Compound; Space group; System; Method; Remark; Result
Y-substituted wurtzite GaN (8.33% cation-site substitution); -; (0001)-oriented film at 0% epitaxial strain, biaxial, one Ga44Y4N48 special quasirandom structure, uniform switching through the hexagonal layered (h-BN-type) phase; PBEsol; "the same calculation in r2SCAN+rVV10 missed its lab check; real films switch at far lower fields"; "intrinsic coercive field from the maximum slope of the switching path, forward 39.3 MV/cm; theoretical intrinsic coercivity from the steepest slope of the polarization-reversal path, backward 39.3 MV/cm"
pristine Mo(110); -; "C atom (bonded to H, N and C, and to Mo of the surface; one of 2 alike) of intact adsorbed pyrrole, surface concentration Γ = 0.89 nm⁻²"; r2SCAN ΔSCF on r2SCAN+rVV10 geometries; its lab check passed, but had no case like this; binding energy Eb of the carbon 1s level with respect to the Fermi energy after calibration to one experimental line 284.75 eV
O vacancy in amorphous In–Zn–O with a cation ratio In:Zn of 1:1; -; S5 (162-atom structural model); HSE06 + transition-state theory with r2SCAN prefactors; "a learned potential made the glass; not checked against measurements; corrected for the glass's own relaxation"; "activation energy for defect diffusion (charge +2, 100–400 °C) 1.15 eV; log₁₀(D₀ / cm² s⁻¹) for charge state +2, 100–400 °C -2.6"
ZB indium(III) phosphide; -; Bi substitutional on P (Bi_P), uncharged defects, concentration 1×10^20 cm^-3; HSE06 (partly with r2SCAN force constants) + T-matrix and Boltzmann transport; the same calculation in r2SCAN missed its lab check; "thermal conductivity (lattice part, 200 K) 32.6 W/(m K); thermal conductivity (lattice part, 400 K) 19.2 W/(m K); thermal conductivity (lattice part, 600 K) 13.4 W/(m K)"
the aqueous cleavage of the Ge-O bond of Ge(OH)3-OGe(OH)3 (a cluster model of GeO2) by HF with H3O⁺; -; 3 further explicit waters, etchant at 1 mol/L, its parts already together, associative path; ωB97M-V/SMD//B3LYP-D4; "this method missed its lab check; the change with temperature is unreliable"; "activation free energy at 80 °C (largest rise from the reactants or any earlier minimum) 46.2 kJ/mol; log10(k_Eyring/s⁻¹) per bond at 80 °C with 1 mol/L pre-associated etchant 6.0"
layer of O adatoms on the (10-15) surface of Ru; -; supercell area of 1.35 nm²; optB88-vdW//rev-vdW-DF2; -; "adlayer formation energy per adsorbate at 14.8/nm², with gas-phase O2 as the reference state -2.22 eV; adlayer formation energy per adsorbate at 17.7/nm², with gas-phase O2 as the reference state -2.06 eV"
amorphous InGaZnO4 cooled from the melt at 270 K/ps; -; O atom (bonded to 2 In and 1 Zn at 1.92 to 2.20 Å), defect-free, melt-quenched sample 1; r2SCAN; "such values missed their lab check; a learned potential made the glass"; "¹⁷O quadrupolar coupling constant C_Q 3.86 MHz; asymmetry parameter η of the electric field gradient tensor 0.77"
α-gallium(III) nitride; -; Bi substitutional on Ga (Bi_Ga), uncharged defects, mean over crystal directions; r2SCAN + T-matrix and Boltzmann transport; this method missed its lab check; "defect density threshold for 10% suppression of κph at T = 300 K 1.5e+18 cm^-3; defect density threshold for 50% suppression of κph at T = 300 K 3.8e+19 cm^-3"
P42/nmc ZrO2 containing 3.12 cation% Al, 3.12 cation% Y and compensating vacancies on 1.56% of O sites; -; cell and ions relaxed to zero stress, single Zr30AlYO63 SQS cell; r2SCAN+rVV10; -; "average QTAIM atomic charge of Al 2.59 e; average QTAIM atomic charge of Zr 2.69 e; average QTAIM atomic charge of Y 2.26 e; average QTAIM atomic charge of O -1.36 e"
the reaction ScCp2Cl(g) + 2 [AlCl3]2(g) + 7 H2(g) → Al3Sc(s) + AlCl(g) + 2 CpH(g) + 12 HCl(g); -; -; RPBE//rev-vdW-DF2; this method missed its lab check, putting depositions too far uphill; "electronic reaction energy ΔEr 15.82 eV; Gibbs reaction energy at 200 °C, all gases at 1 bar each 12.08 eV; Gibbs reaction energy at 300 °C, all gases at 1 bar each 11.30 eV; Gibbs reaction energy at 400 °C, all gases at 1 bar each 10.54 eV"
a-SiO2 with an OH site density of 4.1 sites/nm²; -; "reaction Mo(CO)6 → Mo(CO)5* + CO at a full inhibitor layer of 1,2,4-triazole (bound by triazole + OH* → C2H2N3* + H2O; 3.4 per nm²), 1.45 nm² surface unit cell, gas-phase pressure of 10 Pa"; transition-state theory on r2SCAN+rVV10; "not checked against measurements; one patch of a glass that a learned potential made; the slab has a lower form; with estimated vibrations"; "base-10 logarithm of the per-site net rate in s⁻¹ at 150 °C, assuming no competing reactions -15.4; base-10 logarithm of the per-site net rate in s⁻¹ at 250 °C, assuming no competing reactions -12.5; base-10 logarithm of the per-site net rate in s⁻¹ at 350 °C, assuming no competing reactions -10.6"
zinc-blende Si0.5Ge0.5; -; H at an interstitial site (H_i), ordered alloy, ground-state structure in each charge state; HSE06; not checked against measurements; "V_rel (q = +1, EF = VBM) 10.8 Å^3; relaxation volume in charge state +1 with the Fermi level at the conduction band minimum 8.0 Å^3; strain derivative of the defect formation energy, dE_f/dε, for biaxial tension in the (001) plane, q = +1, EF at the VBM -74 meV/%; strain derivative of the defect formation energy for uniaxial stress along [110] (tensile strain positive), charge state +1, EF at the VBM, minimum over defect orientations -52 meV/%; max. dE_f/dε over orientations (uniaxial stress ∥ [110], tensile ε > 0, q = +1, EF = E_VBM) -20 meV/%"
InMe3 adsorbed on amorphous HfO2 with 6.7 OH per nm²; -; intact molecule, surface coverage 0.84 nm^-2; r2SCAN+rVV10; "not checked against measurements; one small patch, and a learned potential made the glass"; E_slab+ads − E_slab − E_ads,free -1.22 eV
β-Si3N4(0001) with a mixed termination of 6.0 OH nm⁻² and 6.0 NH nm⁻²; -; etch step (*N)2(*NH)SiF + HF(g) + H2O(g) → (*N)2SiF2···*NH2 + H2O(g) (HF adding across the Si-N back bond (to *NH), with H2O as the proton's relay), cell area 1.50 nm²; transition-state theory on r2SCAN+rVV10; "this method missed its lab check on barriers; a higher saddle may lie on the way; a lower path may exist; the surface is metastable, as it has a lower form"; "common logarithm of the rate coefficient in s⁻¹ for crossing the barrier from the adsorbed state at 25 °C -14.8; common logarithm of the rate coefficient in s⁻¹ for crossing the barrier from the adsorbed state at 250 °C -3.9; common logarithm of the rate coefficient in s⁻¹ for crossing the barrier from the adsorbed state at 600 °C 1.8"
the gas-phase dissociative electron attachment e⁻ + HfCp2F2 → HfCp2F + F⁻; -; -; ωB97M-V//ωB97X-D3(BJ); not checked against measurements; thermochemical threshold at 0 K 2.94 eV
gas-phase dissociative electron attachment e⁻ + Mo(EtCp)(CO)2 → Mo(CO)2 + EtCp⁻; -; -; ωB97M-V//ωB97X-D3(BJ); "not checked against measurements; a ground state's spin is unsure"; thermochemical threshold at 0 K 2.82 eV
planar-constrained hexagonal h-AlN with 8.33% of the cations replaced by B; -; epitaxially strained to the (0001) plane of the wurtzite phase at -1% biaxial strain, single Al44B4N48 SQS; r2SCAN; not checked against measurements; "a 3.034 Å; lattice parameter c 4.697 Å"
alpha-titanium; P6_3/mmc, no. 194; Au-vacancy complex (Au_Ti–Va_Ti), most stable configuration on the diffusion path; r2SCAN; "a rival form or path lies close; the same calculation in PBEsol missed its lab check"; "algebraically smallest eigenvalue of Pij, the elastic dipole tensor (positive if the crystal expands) -6.8 eV; intermediate eigenvalue of the elastic dipole tensor (positive for lattice expansion) -4.6 eV; highest principal component of the elastic dipole tensor, P_max (positive for expansion of the host) -4.1 eV"
α-phase Al2O3(0001) surface after hydroxylation, with an areal density of bridging OH of 15.3 nm⁻²; -; "reaction (O)2AlMe* + H2O → (O)2Al(OH)* + CH4 (co-reactant's ligand exchange; following O-H* + AlMe3 → O-AlMe2* + CH4 and then O-H* + O-AlMe2* → (O)2AlMe* + CH4; the grafted Al is bonded to one Al, two O and one OH of the surface), 1.37 nm² supercell"; r2SCAN+rVV10; -; "bond distance of the new Al-O bond in the product state 1.70 Å; bond distance of the new H-O bond in the product state 0.96 Å"
hydroxylated m-ZrO2(-111) with 4.5 bridging OH/nm²; -; reaction aniline → NHPh* + H* (by N-H scission), 1.33 nm² surface unit cell, gas-phase pressure of 10 Pa; transition-state theory on r2SCAN+rVV10; "this method missed its lab check on sticking probabilities; includes a rearrangement of the surface; with estimated vibrations"; "log10 A (s⁻¹), reaction from the adsorbed state, 250 °C 12.4; log10(k/s⁻¹) from the adsorbed state at 250 °C 5.2"
hfac adsorbed on Ir(111); -; hfac: hexafluoroacetylacetonate; r2SCAN+rVV10//rev-vdW-DF2; the same calculation in rev-vdW-DF2 missed its lab check; formation energy relative to H2O(g), CH4(g), HF(g) and H2(g) 8.78 eV
5-cation-layer unsupported (101) slab of anatase TiO2 (space group I41/amd); -; before adsorption; r2SCAN on r2SCAN+rVV10 geometries; "not checked against measurements; these methods wrongly put other TiO2 phases below rutile"; "energy relative to bulk rutile (P42/mnm) 120.7 meV per cation; parent-crystal energy referenced to the bulk P42/mnm rutile phase -42.5 meV per cation"
gas-phase ion-pair formation e⁻ + InMe2(OtBu) → InMe(OtBu)⁺ + CH3⁻ + e⁻; -; -; r2SCAN-D4//ωB97X-D3(BJ); not checked against measurements; thermochemical threshold at 0 K 8.80 eV
TiN(100) (clean surface); -; full inhibitor layer of pentanenitrile (bound by BuCN → C5H8N* + ½ H2), A = 1.78 nm², θ = 2.8 molecules nm⁻²; rev-vdW-DF2//r2SCAN+rVV10; r2SCAN+rVV10 missed its lab check on layers' densities and losses; "mean energy of reaction per molecule -1.01 eV; re-adsorption reaction energy of the least strongly bound molecule -1.03 eV"